DFT results

HSE06 ΔSCF on r2SCAN+rVV10 geometries run on Si(100)-(2×1), with one OH and one H on each dimer, and every OH on the same side of the row, O atom (in a molecule with no bond to the surface; bonded to H and C; donating an H bond to O) of intact adsorbed acetic acid, coverage 0.85 per nm² (remark: at best metastable, as a reacted form is lower) finished: O 1s binding energy (referenced to the vacuum level of the adsorbate-free surface, calibrated to one measured line) = 538.11 eV